Task: estimate the r2SCAN+rVV10 result for monoclinic GeAs.
Answer: V/N 24 Å³/atom